First-principles data

- InSnSe (space group I4/mmm, #139): r2SCAN+rVV10 optical reflectivity R at 450 nm 52 %, optical reflectivity R at 550 nm 61 %, optical reflectivity R at 633 nm 59 %, optical reflectivity R at 650 nm 58 %
- Ba2InSnTe5 (space group Cmc21, #36): r2SCAN+rVV10 plasma energy ħω_p 1.64 eV, RMS Fermi velocity 3.51 ×10⁵ m/s, product of electrical resistivity ρ and carrier mean free path λ 71.1 ×10⁻¹⁶ Ω m², lowest plasma frequency ωp 0.44 eV, Drude plasma energy (maximum over directions) 2.17 eV, resistivity scaling figure of merit ρλ for the best axis 41.1 ×10⁻¹⁶ Ω m²
- MgZnSnF6 (space group P312, #149): DFT (r2SCAN) zz component of the Mg electric-field-gradient tensor in its principal axis system 0.30 ×10²¹ V/m², asymmetry parameter η of the Mg EFG tensor 0.00, modulus of the magnesium nuclear quadrupole coupling e²Qq/h 1.45 MHz, position of the highest-frequency peak in the magnesium NQR spectrum 0.434 MHz, zz component of the Zn electric-field-gradient tensor in its principal axis system 1.24 ×10²¹ V/m², asymmetry parameter η of the Zn EFG tensor 0.00
- KIrV2O8 (space group C2/m, #12): hybrid DFT (HSE06) theoretical band-gap energy 0.00 eV
- RbKHgO (space group Imm2, #44): r2SCAN+rVV10 energy above the hull (EAH) 89 meV/atom, energy of cohesion 2.17 eV/atom, density 4.95 g/cm^3, E_form (SOC) -0.831 eV/atom
- YCuS2 (space group Pnma, #62): DFT (r2SCAN) effective mass of electrons 0.93 m_e
- Nb(S2)(P2S6) (space group Cmce, #64): r2SCAN+rVV10 shifted to the HSE06 gap theoretical absorption onset energy minus bandgap 0.19 eV, direct-transition absorption onset at α = 10 × 10⁴ cm⁻¹ 3.42 eV, absorption coefficient at 589 nm from direct transitions 0.00 per μm, ideal solar cell efficiency η (thickness L = 0.5 μm, direct absorption) 8.1 %
- V3Cr8Al (space group P3m1, #156): DFT (r2SCAN) magnetic moment 0.00 μB per atom